First-principles data

## an O vacancy with added H near the interface of SiO2 on Si0.75Ge0.25(001) strained to Si, 1.8 Å into the amorphous SiO2 from interface 1
r2SCAN results
remark: one site in one model; its depth differs with its charge; this method missed its lab check
Si–H bond length in charge state 0: 1.460 Å
harmonic wavenumber of the Si-H stretching vibration for charge state 0: 2356 cm⁻¹
anharmonic Si-H stretch LVM frequency, charge state 0: 2296 cm⁻¹
harmonic Si–²H stretching frequency, charge state 0: 1695 cm⁻¹
ν_anh(Si-D), charge 0: 1664 cm⁻¹

## an O vacancy with added 2 H near the interface of SiO2 on Si(001) (model 3), 1.8 Å into the amorphous SiO2 from interface 1
r2SCAN results
remark: one site in one model; its depth differs with its charge; this method missed its lab check
Si–H bond length in charge state 0: 1.489 Å
harmonic wavenumber of the Si-H stretching vibration for charge state 0: 2183 cm⁻¹
anharmonic Si-H stretch LVM frequency, charge state 0: 2117 cm⁻¹
harmonic Si–²H stretching frequency, charge state 0: 1571 cm⁻¹
ν_anh(Si-D), charge 0: 1536 cm⁻¹

## oxygen vacancy with 2 incorporated hydrogen atoms near the interface of amorphous HfO2 on amorphous SiO2, 5.5 Å from interface 1 on the amorphous SiO2 side
r2SCAN results
remark: one site in one model; this method missed its lab check
Si–H bond length in charge state 0: 1.452 Å
harmonic wavenumber of the Si-H stretching vibration for charge state 0: 2410 cm⁻¹
anharmonic Si-H stretch LVM frequency, charge state 0: 2352 cm⁻¹
harmonic Si–²H stretching frequency, charge state 0: 1734 cm⁻¹
ν_anh(Si-D), charge 0: 1704 cm⁻¹

## oxygen vacancy with 2 incorporated hydrogen atoms near the interface of amorphous Al2O3 on amorphous SiO2, 0.5 Å from interface 1 on the amorphous SiO2 side
r2SCAN results
remark: one site in one model; this method missed its lab check
Si–H bond length in charge state +2: 1.465 Å
harmonic wavenumber of the Si-H stretching vibration for charge state +2: 2319 cm⁻¹
anharmonic Si-H stretch LVM frequency, charge state +2: 2260 cm⁻¹
harmonic Si–²H stretching frequency, charge state +2: 1669 cm⁻¹
ν_anh(Si-D), charge +2: 1638 cm⁻¹